{"compound": "diffusion of titanium atoms along the Σ9 coincidence-site-lattice symmetric tilt boundary (221)[1-10] in fcc rhodium", "method": "r2SCAN", "remark": "this method missed its lab check", "Em of the substitutional Ti–Rh vacancy pair along [1-10] [eV]": 0.88, "Em of the substitutional Ti–Rh vacancy pair along [11-4] [eV]": 1.22, "barrier to titanium migration by an interstitial or interstitialcy mechanism along [1-10] [eV]": 0.54, "barrier to titanium migration by an interstitial or interstitialcy mechanism along [11-4] [eV]": 1.48}